## monoclinic Ta5Co(100) surface [C2/m], 9.6 Å film
DFT-HSE06 results
spin polarisation near the Fermi level: 6.50 %
largest spin moment on one atom: 1.863 μB

## rhombohedral BaZnCr2O8 [R-3], neutral missing Cr atom (V_{Cr}), 36-atom cell
DFT-r2SCAN results
net spin moment of the cell: 6 μB
largest spin moment on one atom: 1.448 μB

## monoclinic K3Ba6Bi2SbO3 [C2/m]
r²SCANh results
remark: doubtful: it includes the strain energy of another functional's geometry
energy of mixing from KBa2BiO and KBa2SbO in the P4/mmm structure: 0.282 meV/atom

## In5Ga3P8 [R3m], Al substituting for Ga (site 1 of 3), 16.7% Al
DFT-PBEsol results
calculated widest gap near the Fermi level: 0.600 eV
calculated gap between filled and empty levels: 0.600 eV

## monoclinic K2NaInP2 [C2/c]
DFT-PBEsol results
lattice constant a: 9.315 Å
lattice constant b: 14.83 Å
lattice constant c: 6.590 Å

## tetragonal IrNi3(110) surface [P4/mmm], 7.3 Å film
DFT-HSE06 results
remark: doubtful: the cells may be in different spin or electronic states, so their differences needn't come from the stated change
work function: 4.63 eV

## Bi2Sb6Te9S3 [Pm]
MACE-MPA-0 (machine-learned potential) results
remark: doubtful: the cell and its end members may not have kept one structure
energy of mixing from BiSb3S6 and BiSb3Te6 in the P21/m structure: 11.06 meV/atom

## ZrTi2SnSe8, neutral missing Se atom (V_{Se}) (next to 1 Sn and 2 Ti) in a sheet, 24-atom cell
DFT-PBEsol results
density of states within about 0.4 eV of the Fermi level: 0.276 states/eV per atom

## monoclinic Fe13Si2(100) surface [C2/m], 11.3 Å film
SevenNet-l3i5 (machine-learned potential) results
surface energy: 2.05 J/m2

## CrPt5 [Cmmm], (010) surface, 5.8 Å film
HISS results
remark: doubtful: it includes the strain energy of another functional's geometry
surface energy: 1.92 J/m2

## hexagonal Fe3Co7 [P-6m2], substitutional Ru impurity at the Fe site (Ru_{Fe}) (site 1 of 2), 11.1% Ru
r²SCAN+rVV10 results
density of states within about 0.4 eV of the Fermi level: 0.885 states/eV per atom
spin polarisation near the Fermi level: -65.26 %
net spin moment of the cell: 60.21 μB
largest spin moment on one atom: 2.849 μB

## SrIrZnO5 [C2/c], Cd substituting for Zn, 1 in 4
BEEF-vdW results
remark: doubtful: it includes the strain energy of another functional's geometry
substitution energy: 1.34 eV

## Heusler TiCu2In, neutral Cu-on-Ti antisite defect (Cu_{Ti}), 32-atom cell, from the pure elements
DFT-PBEsol results
defect formation energy: 1.09 eV

## orthorhombic La2Fe2CoPtB4 [C222]
SevenNet-l3i5 (machine-learned potential) results
shear modulus (Hill average): 49.44 GPa
Young's modulus (Hill average): 128.8 GPa
highest zone-centre vibration of the computed cell: 603.3 cm⁻¹
energy of mixing from LaFeCoB2 and LaFePtB2 in the I-4m2 structure: -8.339 meV/atom
Poisson's ratio (Hill average): 0.303
longitudinal speed of sound in a polycrystal: 4.737 km/s

## tetragonal Fe2Ir4GaAl [P4/mmm], substitutional Co impurity at the Ir site (Co_{Ir}), 1 in 16
DFT-r2SCAN results
density of states within about 0.4 eV of the Fermi level: 0.570 states/eV per atom
spin polarisation near the Fermi level: -51.08 %
net spin moment of the cell: 37.36 μB
largest spin moment on one atom: 3.430 μB

## triclinic silver arsenate [P-1], neutral missing O atom (V_{O}) (site 2 of 4), 32-atom cell, from the pure elements
WC results
remark: doubtful: it includes the strain energy of another functional's geometry
defect formation energy: 1.50 eV